Simulation summary

Task: estimate the optPBE-vdW result for Ta2V2Cr7WMo4 (I-42m, tetragonal) (remark: doubtful: it includes the strain energy of another functional's geometry).
Answer: mixing energy relative to TaVW4Mo2 and TaVCr4Mo2 in the P-4m2 structure 10.22 meV/atom